First-principles data

When an In atom (bonded to 5 O; 2.75 Å from the defect) at an O vacancy holding one H (charge +1; as H on metal; the missing O was bonded to 4 In; nearest metals In at 2.0 Å, In at 2.1 Å, In at 2.2 Å, In at 2.8 Å and In at 3.7 Å) in amorphous oxide with a metal composition of In:Ga:Zn = 4:1:1 is calculated with LAK on r2SCAN geometries (remark: such values missed their lab check, which had only other elements; a learned potential made the glass), the ¹¹⁵In nuclear quadrupole coupling constant (C_Q) is -273 MHz.

We ran DFT (r2SCAN) on a (101)-oriented surface of magnesium difluoride in P42/mnm, tetragonal (rutile-type, F atom 1.43 Å beneath the top atom of a 17.7 Å slab with two fluorine-terminated surfaces, cut across a 1.00 Å interlayer gap, geometry optimized in the 1×1 cell) and found that its outward displacement from the ideal bulk position is 0.06 Å, its in-plane displacement from the bulk position is 0.03 Å, its Bader charge is -0.87 e and its nearest F–Mg separation is 2.012 Å.

We ran ωB97M-V//ωB97X-D3(BJ) on loss of PF3⁺ from gaseous Mo(PF3)4⁺ to leave neutral Mo(PF3)3 (remark: not checked against measurements) and found that its dissociation energy D_0 is 4.78 eV.

We ran DFT (r2SCAN) on the C(i) defect in m-hafnium(IV) oxide (spin magnetic moments of 0 and 1 μB in charge states 0 and -1, respectively, metastable in charge state -1) (remark: a lower electronic state was found; one charge is never the lowest (negative U); such values missed their lab check) and found that its lattice relaxation energy in charge state 0, starting from the relaxed structure of charge state -1 is 1.82 eV, its S (q = 0, from the q = -1 geometry) is 56, its ħΩ (charge 0, 0/-1 configuration coordinate) is 29 meV and its ħΩ (charge -1, 0/-1 configuration coordinate) is 26 meV.

We ran CCSD(T)//ωB97X-D3(BJ) on gaseous SiMe(NH2)3 (name: triamino(methyl)silane) (remark: not checked against measurements) and found that its VIE is 9.21 eV and its IP_ad is 8.60 eV.

When polar orthorhombic (Pca21) ZrO2 with Ni on 6.25% of the cation sites and compensating vacancies on 3.12% of the O sites (stress-free, one quasi-random Zr30Ni2O62 cell, uniform polarization reversal with the polar and spacer layers swapping roles) is calculated with r2SCAN+rVV10 (remark: not checked against measurements), the ferroelectric switching barrier is 27.9 meV per formula unit, the energy of the polarization-reversed state with respect to the starting state, for a fixed dopant arrangement is 20.4 meV per formula unit and the ferroelectric polarization P_s along c, half of the total reversal 2P_s is 42.8 μC cm⁻².

When a Si atom (bonded to 1 Si at 2.33 Å and 3 Ge at 2.37 to 2.38 Å; 5.9 Å into the Si0.75Ge0.25 from the Si0.75Ge0.25/SiO2 interface at the channel's lower face) in a stack of HfO2/SiO2 dielectric stack on the (001) surface of Si0.75Ge0.25 constrained in plane to the Si lattice constant is calculated with hybrid DFT (HSE06) (remark: one small model of the interface; the alloy is an ordered stand-in), the IAO-derived net atomic charge q(Si) in the ground state is 0.07 e.

We ran r2SCAN+rVV10 on wurtzite Zn0.67Mg0.33O with Sr on 8.33% of the cation sites (stress-free, one quasi-random Zn28Mg16Sr4O48 cell, uniform polarization reversal through the layered hexagonal structure) (remark: this method missed its lab check; real films switch at far lower fields) and found that its intrinsic coercive field for forward switching, from the steepest slope of the energy path is 11.8 MV/cm and its intrinsic coercive field for backward switching, from the steepest slope of the energy path is 13.0 MV/cm.